First-principles data

Q: What does r2SCAN give for MgZrAgSn (Pmmm, orthorhombic)?
A: The atomic volume is 20.4 Å³ per atom.

Q: What does r2SCAN+rVV10 give for K2InCl4F (P4/mmm, tetragonal)?
A: The conduction-band effective mass is 0.56 m_0.

Q: What does r2SCAN give for TiV4Mn (C2/m, monoclinic)?
A: The calculated band-gap energy is 0.00 eV.

Q: What does r2SCAN+rVV10 give for Sr6P2NS (P21/c, monoclinic)?
A: The electric field gradient V_zz at S is -2.43 ×10²¹ V/m², the sulfur electric field gradient (EFG) asymmetry parameter is 0.89, the S quadrupolar coupling magnitude is 4.08 MHz and the highest zero-field quadrupole resonance frequency of the S nuclei is 2.29 MHz.

Task: estimate the r2SCAN result for CaPbLa2O6 (R3, rhombohedral).
Answer: occupation n_6s per Pb atom 0.9, lead 6s band centre (filled states only, valence band top at zero) -6.41 eV, occupation n_6p per Pb atom 0.9, lead 6p band centre (filled states only, valence band top at zero) -2.88 eV, occupation n_5d per La atom 1.2 and lanthanum 5d band centre (filled states only, valence band top at zero) -1.82 eV

Task: estimate the HSE06 result for C3H6NNaO4 (P21/c, monoclinic).
Answer: calculated band-gap energy 4.99 eV

Q: What does r2SCAN+rVV10 give for KLiUSe3 (P21/m, monoclinic)?
A: The DOS at E_F is 0.43 per eV per atom.

Q: What does r2SCAN+rVV10 give for RbLa2Cl6 (C2/c, monoclinic)?
A: The electric field gradient V_zz at Rb is -3.93 ×10²¹ V/m², the rubidium electric field gradient (EFG) asymmetry parameter is 0.42, the Rb quadrupolar coupling magnitude is 12.7 MHz, the highest zero-field quadrupole resonance frequency of the Rb nuclei is 6.53 MHz, the electric field gradient V_zz at La is 6.23 ×10²¹ V/m² and the lanthanum electric field gradient (EFG) asymmetry parameter is 0.42.

Q: What does r2SCAN give for Nb4CoGe (P4/mcc, tetragonal)?
A: The R(450 nm) is 55 %, the R(550 nm) is 57 %, the R(633 nm) is 59 % and the R(650 nm) is 59 %.

Q: What does r2SCAN+rVV10 give for Ba4Se3S (Pmmm, orthorhombic)?
A: The conduction-band density-of-states effective mass is 0.98 m_0, the conduction-band effective DOS at 300 K is 2.4e+19 per cm³, the spacing of the two lowest CBs is 0.00 eV, the effective hole mass is 0.85 m_0, the effective hole mass for density of states calculations is 2.1 m_0 and the valence-band effective DOS at 300 K is 7.8e+19 per cm³.

Task: estimate the r2SCAN result for Rh2AuSi (P4/mmm, tetragonal).
Answer: absorption cross section per unit volume of a small sphere in water from 400 to 700 nm 16 μm²/μm³ and absorption cross section per unit volume of a small sphere in water from 700 to 1350 nm 5.4 μm²/μm³

Task: estimate the r2SCAN result for Ti4ZnSi7 (I-4m2, tetragonal).
Answer: R(450 nm) 49 %, R(550 nm) 51 %, R(633 nm) 52 % and R(650 nm) 52 %

Task: estimate the r2SCAN+rVV10 result for the 237Np Mössbauer parameters of Cs3NpSn2Te6 (C2/m, monoclinic).
Answer: neptunium isomer shift referenced to NpAl2 3 mm/s

Q: What does r2SCAN give for Mo2FeB2 (Immm)?
A: The electric field gradient V_zz at Mo is 1.08 ×10²¹ V/m², the molybdenum electric field gradient (EFG) asymmetry parameter is 0.87, the Mo quadrupolar coupling magnitude is 0.573 MHz, the highest zero-field quadrupole resonance frequency of the Mo nuclei is 0.155 MHz, the electric field gradient V_zz at Fe is 2.06 ×10²¹ V/m² and the iron electric field gradient (EFG) asymmetry parameter is 0.33.

Q: What does r2SCAN give for TiNi2Pd3 (Cmmm, orthorhombic)?
A: The formation energy per atom is -0.34 eV per atom.

Q: What does r2SCAN give for Ca2Ag2Si (C2/c, monoclinic)?
A: The CIELAB lightness is 81, the CIELAB a* (+ red, − green) is 0.00, the CIE b* is 1 and the chroma C* is 1.

Q: What does r2SCAN give for Y3MgRh4 (R-3m, rhombohedral)?
A: The imaginary part of the dielectric constant due to interband transitions at 3 eV is 8.8 and the imaginary part of the dielectric constant due to interband transitions at 5 eV is 10.

Task: estimate the r2SCAN result for Zr2Ni2SnSb (I-42d, tetragonal).
Answer: occupation n_5p per Sn atom 3.2, centroid of the occupied Sn 5p PDOS (E_F = 0) -3.59 eV, occupation n_5s per Sb atom 1.5, centroid of the occupied Sb 5s PDOS (E_F = 0) -11.21 eV, occupation n_5p per Sb atom 3.7 and centroid of the occupied Sb 5p PDOS (E_F = 0) -4.58 eV

Task: estimate the r2SCAN+rVV10 result for ZrTeS (P3m1).
Answer: centroid of the occupied S 3p PDOS (E_F = 0) -4.06 eV

Task: estimate the r2SCAN result for HfZr2Ni3PdAs4 (Pm, monoclinic).
Answer: stiffness matrix element C11 198 GPa, stiffness matrix element C12 96.6 GPa, stiffness matrix element C13 94.8 GPa, stiffness matrix element C22 225 GPa, stiffness matrix element C23 111 GPa and stiffness matrix element C33 251 GPa

Q: What does r2SCAN give for MnCoAs (P-62m, hexagonal)?
A: The atomic volume is 13.2 Å³ per atom.

Q: What does r2SCAN+rVV10 give for Er6NiI10 (P-1)?
A: The conduction-band density-of-states effective mass is 1.3 m_0, the conduction-band effective DOS at 300 K is 3.5e+19 per cm³, the spacing of the two lowest CBs is 0.07 eV, the effective hole mass is 1.6 m_0, the effective hole mass for density of states calculations is 2.1 m_0 and the valence-band effective DOS at 300 K is 7.6e+19 per cm³.

Q: What does r2SCAN give for ScHfAu (C2/m, monoclinic)?
A: The DOS at E_F is 0.74 per eV per atom.

Q: What does HSE06 give for LiYI4 (P2/m)?
A: The calculated band-gap energy is 3.01 eV.

Task: estimate the r2SCAN+rVV10 result for C13H10N4O4 (P-1, triclinic).
Answer: atomic volume 9.7 Å³ per atom

Task: estimate the r2SCAN result for LiZrPdGa (F-43m, cubic).
Answer: shortest Li–Ga bond length 2.73 Å, shortest Li–Zr bond length 2.73 Å and shortest Zr–Pd bond length 2.73 Å

Task: estimate the r2SCAN+rVV10 result for C7H5ClO3 (P21/c, monoclinic).
Answer: ΔE(VB1–VB2) 0.00 eV

Q: What does r2SCAN give for Y2Ru5GeB2 (P4/mbm, tetragonal)?
A: The absorption cross section per unit volume of a small sphere in water from 400 to 700 nm is 12 μm²/μm³ and the absorption cross section per unit volume of a small sphere in water from 700 to 1350 nm is 7.1 μm²/μm³.

Q: What does r2SCAN give for LuNiAl (P-62m, hexagonal)?
A: The shortest Ni–Al bond length is 2.49 Å and the shortest Lu–Ni bond length is 2.79 Å.

Q: What does r2SCAN give for ZrH2S (Pmmn)?
A: The atomic volume is 11.0 Å³ per atom.

Q: What does r2SCAN + SOC give for Ca(AsF3)(AsF6)2 (P212121, orthorhombic)?
A: The spin splitting ΔE_VB is 2 meV and the conduction band spin-splitting energy is 3 meV.

Q: What does r2SCAN give for MnFe2Pd6 (C2/m, monoclinic)?
A: The shortest Mn–Pd bond length is 2.58 Å and the shortest Fe–Pd bond length is 2.63 Å.